DFT results

PBEsol predicts that the band of the O-C stretch of CH3 bonded to O (the lower in wavenumber of 2 such; one mode per cell) at the reacting site after the step Hf-O-H* + Ti(OMe)4 → Hf-O-Ti(OMe)3* + MeOH (earlier: HfCl4 binds at O-H and loses Cl as HCl, then H2O replaces the grafted group's Cl with OH, releasing HCl (three times)) on (101) surface of α-cristobalite SiO2 with 4.9 Q³ silanols/nm² (1.6 nm² per periodic cell) (remark: such values missed their lab check in r2SCAN+rVV10; the product may have lower forms) has a harmonic vibrational frequency of 1095 cm⁻¹.
r2SCAN+rVV10 predicts that the band of the antisymmetric N-H stretch of weakly hydrogen-bonded NH2 bonded to Si (3 modes per cell) at the reacting site before the step N-H* + Mo(NtBu)2(NMe2)2 → N-Mo(NtBu)2(NMe2)* + HNMe2 on β-Si3N4(0001) with 6.0 NH2/nm² and 6.0 NH/nm² (1.5 nm² per periodic cell) (remark: such values missed their lab check in r2SCAN+rVV10) has an intensity-weighted mean harmonic frequency of 3600 cm⁻¹ and a harmonic frequency ω of the deuterated analog (D for H) of 2654 cm⁻¹.
r2SCAN+rVV10 predicts that a loss peak (mostly the umbrella of CH3 bonded to N) in the infrared difference spectrum (after less before, reacting groups only, field normal to the surface, 20 cm-1 line width) of the step NMe2* → NMe* + CH3* (earlier: NMe2 is adsorbed alone) on clean Ru(0001) (1.0 nm² per periodic cell) (remark: such values missed their lab check in r2SCAN+rVV10; the product may have lower forms) has a harmonic vibrational frequency of 1449 cm⁻¹.
PBEsol predicts that the band of the bend of OH bonded to two Al (the 3rd highest in wavenumber of 3 such; 4 modes per cell) at the reacting site after the step O-H* + O-MoF5* → (O)2MoF4* + HF (earlier: MoF6 binds at O-H and loses F as HF) on hydroxylated α-Al2O3(0001) slab bearing 15.3 bridging OH per square nanometer of surface (1.4 nm² per periodic cell) (remark: such values missed their lab check in r2SCAN+rVV10; the product may have lower forms) has an intensity-weighted mean harmonic frequency of 802 cm⁻¹.
RPBE at r2SCAN's lattice gives B on the Ga site complexed with Mn on the Ga site in hexagonal GaN (charge +2, Cs symmetry, local vibrational mode: the highest of 8 found about its light atoms) a harmonic frequency of 946 cm⁻¹.
r2SCAN+rVV10 predicts that a gain peak (mostly the O-H stretch of OH bonded to Ga and In) in the infrared difference spectrum (after less before, reacting groups only, field normal to the surface, 20 cm-1 line width) of the step O-H* + O-HfCl3* → (O)2HfCl2* + HCl (earlier: HfCl4 binds at O-H and loses Cl as HCl) on a-InGaZnO4 with 6.9 surface OH sites per nm² (1.2 nm² per periodic cell) (remark: such values missed their lab check in r2SCAN+rVV10; one small patch, and a learned potential made the glass; the product may have lower forms) has a harmonic vibrational frequency of 3800 cm⁻¹.
PBEsol predicts that the band of the C-H stretch of CH3 bonded to Si (2 modes per cell) at the reacting site after the step SiMe3Cl → SiMe3* + Cl* on bare TiN(100) (1.2 nm² cell) (remark: such values missed their lab check in r2SCAN+rVV10; the product may have lower forms) has an intensity-weighted mean harmonic frequency of 2970 cm⁻¹.
rev-vdW-DF2 predicts that the band of the Ge-H stretch of GeH bonded to three Ge (2 modes per cell) beside the reacting site before the step H2S(g) → SH* + H* (at two bonded surface atoms (bare Ge and bare Ge)) on otherwise H-terminated Ge(110) (1.4 nm² per periodic cell) has an intensity-weighted mean harmonic frequency of 1937 cm⁻¹.